We ran optB88-vdW//r²SCAN+rVV10 on the reaction [C2H3O2]* + Hf(MeCp)2Me(OMe) → Me* + [C2H3O2]Hf(MeCp)2(OMe) (Hf(MeCp)2Me(OMe) = methoxo(methyl)bis(methylcyclopentadienyl)hafnium) at a full inhibitor layer of acetic acid (bound by AcOH + OH* → C2H3O2* + H2O; 3.4 per nm²), less one molecule per cell, on amorphous SiO2 with 4.1 OH/nm² (in-plane cell area 1.45 nm²) (remark: not checked against measurements; one patch of a glass that a learned potential made; the slab has a lower form) and found that its ΔE, separated reactants → adsorbed products is -1.79 eV.